First-principles data

TaVMnOs (No. 139) was studied in DFT (PBEsol), where its atomic volume equals 13.7 A^3/atom.
Within HSE06 hybrid DFT, a neutral vacant oxygen site (site 2 of 5) in TaVO5 (No. 26) (28-atom simulation cell) is found to have a theoretical largest E_g near the Fermi energy of 1.238 eV, a theoretical energy gap between occupied and unoccupied states of 0.000 eV, a total spin moment m_s of the cell of 2 μB and a maximum atom-resolved spin moment of 0.435 μB.
Ti2Ru5Al3 (P2/m) was studied in PET-OMat-S (machine-learned potential), where its lowest zone-center optical phonon frequency (negative if imaginary) equals 131.0 cm-1.
The (11-20) surface of Mg4Ag3Sn (R-3m) (9.5 Å film) was studied in r2SCAN meta-GGA (remark: doubtful), where its N(E) within ~0.2 eV of E_F equals 0.326 states/eV per atom.
Within HSE06 hybrid DFT, a neutral In-on-Sb antisite (site 1 of 3) in In3Al4As4Sb3 (Cm) (42-atom cell) (remark: doubtful: the moment doesn't fit the electron count, so bands are partly filled on this k-mesh) is found to have a theoretical energy gap between occupied and unoccupied states of 0.000 eV, a total spin moment m_s of the cell of 1 μB and a maximum atom-resolved spin moment of 0.128 μB.
Silicon on the antimony site in La2Ni4SbAs3 (No. 115) (substitution level 1/4) was studied in HSE06 hybrid DFT (remark: doubtful: it includes the strain energy of another functional's geometry), where its energy of substitution equals -0.44 eV.
SrCaAu2Zn2(11-20) surface (No. 164) (4.5 Å slab) was studied in DFT-LDA (remark: doubtful: it includes the strain energy of another functional's geometry), where its E_surf equals 1.18 J m-2.
Germanium on the phosphorus site (site 4 of 8) in InGa2AlP4 (No. 1) (substitution level 1/16) was studied in HSE06 hybrid DFT, where its theoretical largest E_g near the Fermi energy equals 0.896 eV and its theoretical energy gap between occupied and unoccupied states equals 0.000 eV.
Within GW (G0W0@r2SCAN), Ge substituting for Nb in TlNbOF4 (C2) (1 in 4) is found to have a theoretical energy gap between occupied and unoccupied states of 4.347 eV.
CoCu2(001) surface (No. 139) (5.5 Å slab) was studied in r2SCAN meta-GGA, where its WF equals 4.68 eV.
Within r2SCAN meta-GGA, PrSF(100) surface (No. 129) (3.9 Å slab) is found to have a maximum atom-resolved spin moment of 1.871 μB.
Within r2SCAN meta-GGA, Bi3TeSe3 (No. 11) is found to have a minimum interatomic distance of 2.805 Å.
Tungsten on the hafnium site in HfO2 (No. 137) (with 25% tungsten) was studied in CAM-B3LYP, where its theoretical largest E_g near the Fermi energy equals 6.079 eV, its theoretical energy gap between occupied and unoccupied states equals 6.079 eV, its total spin moment m_s of the cell equals 2 μB and its maximum atom-resolved spin moment equals 1.158 μB. When undoped HfO2 (amorphous) is measured, the band gap is 5.7 eV (electron energy loss spectroscopy).
CdHg6SeTe6 (No. 44) was studied in r2SCAN meta-GGA, where its lattice parameter a equals 4.605 Å, its cell length b equals 32.22 Å and its c lattice constant equals 6.513 Å.
Chlorine on the selenium site (next to 1 Mo and 2 Ti) in TiMo2NbSe8 (No. 25) (substitution level 1/16) was studied in r2SCAN meta-GGA, where its N(E) within ~0.4 eV of E_F equals 0.498 states/eV per atom.
CsAuTe(001) surface (No. 51) (14.5 Å slab) was studied in HSE06 hybrid DFT, where its E_surf equals 0.07 J m-2.
Zr3Se4(110) surface (No. 12) (10.4 Å slab) was studied in r2SCAN+SOC (remark: doubtful: it includes the strain energy of another functional's geometry), where its E_surf equals 0.78 J m-2.
HfAu2In (No. 225) was studied in r2SCAN meta-GGA, where its N(E) within ~0.4 eV of E_F equals 0.295 states/eV per atom.
Within r2SCAN meta-GGA, aluminum on the tin site in La2SnGe2 (No. 127) (substitution level 1/6) is found to have a N(E) within ~0.4 eV of E_F of 0.433 states/eV per atom.
Within r2SCAN+rVV10, V3Ru4Ni(100) surface (No. 139) (6.3 Å slab) is found to have an E_surf of 3.10 J m-2.
Ti2Bi (No. 139) was studied in DFT (PBEsol), where its N(E) within ~0.4 eV of E_F equals 1.243 states/eV per atom.
CaFeO2Cl(100) surface (No. 12) (14.1 Å slab) was studied in HSE06 hybrid DFT (remark: not the ground state), where its theoretical band gap equals 2.21 eV.
Within r2SCAN+rVV10, gallium on the aluminum site (site 1 of 3) in Sr2MgIn3Al4 (No. 115) (substitution level 1/16) is found to have a N(E) within ~0.4 eV of E_F of 0.242 states/eV per atom.
A sheet of Ta2W3S10 (Cm) (1 layer) was studied in r2SCAN-L (remark: doubtful: it includes the strain energy of another functional's geometry), where its enthalpy of formation equals -0.99 eV/atom.
Within HSE06 hybrid DFT, P substituting for Sb (site 2 of 7) in Al8AsSb7 (P3m1) (1 in 21) is found to have a theoretical largest E_g near the Fermi energy of 0.998 eV and a theoretical energy gap between occupied and unoccupied states of 0.998 eV.
B substituting for N in V3Ga2N (P4132) (1 in 4) was studied in r2SCAN meta-GGA, where its energy of substitution equals 1.65 eV.
Within r2SCAN meta-GGA, Ti4VFe5 (P4/mmm) (remark: doubtful) is found to have an enthalpy of formation of -0.19 eV/atom.
CdHg2SeO6(100) surface (No. 2) (11.9 Å slab) was studied in r2SCAN meta-GGA, where its E_surf equals 0.75 J m-2.
Be substituting for Si in ZnSiO3 (Ibam) (1 in 8) was studied in r2SCAN meta-GGA, where its theoretical largest E_g near the Fermi energy equals 3.115 eV and its theoretical energy gap between occupied and unoccupied states equals 0.000 eV.
An isolated sheet of HfVS2Se2 (No. 8) (layer count 1) was studied in rVV10 (remark: doubtful), where its WF equals 5.78 eV.
Within PET-OMat-S (machine-learned potential), chlorine on the selenium site (site 5 of 7) in Hf3ZrSe7Te (No. 156) (substitution level 1/21) (remark: doubtful: it includes the strain energy of another functional's geometry) is found to have an energy of substitution of -0.56 eV.
Within rev-vdW-DF2, TaS2 (No. 8) is found to have a N(E) within ~0.4 eV of E_F of 0.521 states/eV per atom.